Computed values

Within DFT (r2SCAN), H diffusion along the Σ9 (221)[1-10] symmetric tilt grain boundary in bcc Mo (remark: this method missed its lab check) is found to have a segregation energy relative to the most stable site in bulk Mo (negative = favourable) of -0.89 eV.